Computed values

Calculations on Cd$_{3}$Zn$_{4}$Se$_{7}$ (R3m) with DFT-HSE06 yield an electron effective mass of 0.12 m_e. Calculations on In$_{4}$BSb$_{5}$ (Imm2) (+1% isotropic strain within the (001) plane) with HSE03 yield a density of states within about 0.2 eV of the Fermi level of 0.016 states/eV per atom, an energy relative to the unstrained cell of 1.439 meV/atom and a mean in-plane stress, positive in tension of 0.733 GPa. Calculations on Cd$_{2}$Hg$_{4}$Se$_{3}$S$_{3}$ (P1) with DFT-PBEsol (remark: without LO-TO splitting) yield a highest zone-center phonon of 275 cm-1. With AM05, we obtain for MgNaN (Ama2) a density of states within about 0.2 eV of the Fermi level of 0.263 states/eV per atom. With DFT-PBEsol, we obtain for CsKLi$_{2}$Cl$_{4}$ (Cmmm) a mean electronic relative permittivity of 2.609 and a long-wavelength refractive index (mean over directions) of 1.615. With evGW0@PBEsol, we obtain for NaGaGeO$_{4}$ (I-4) a calculated band gap of 6.33 eV. With DFT-r2SCAN, we obtain for AsBr6Li2Na (R-3, no. 148) a density of 3.631 g/cm³, a mean distance to the nearest neighbour of 2.696 Å, a lattice constant a of 6.743 Å, a lattice constant c of 20.60 Å and a mean distance from the Na site to its 6 nearest neighbours of 2.972 Å. With DFT-PBEsol, we obtain for MgCaO2 (R-3m) (-2.4% biaxial strain in the (0001) plane) a calculated band gap of 4.27 eV. Calculations on Al$_{4}$BAs$_{5}$ (R3m) with PET-MAD-S 1.6 (machine-learned potential) yield an elastic constant C44 of 41.75 GPa, a Poisson's ratio (Hill average) of 0.247, a Vickers hardness (empirical estimate) of 6.905 GPa, a longitudinal speed of sound in a polycrystal of 5.919 km/s, a transverse speed of sound in a polycrystal of 3.432 km/s and an elastic Debye temperature of 410.4 K. Calculations on Cs2PdPt2Se4 (Fmmm) with DD-r²SCANH yield a calculated band gap of 1.92 eV. With DFT-PBEsol, we obtain for In$_{2}$CCl$_{2}$ (P-3m1) a calculated band gap of 0.00 eV. Calculations on VNb$_{3}$C$_{2}$N$_{2}$ (P3m1) with r²SCAN+SOC yield a volume of 10.6 Å³/atom.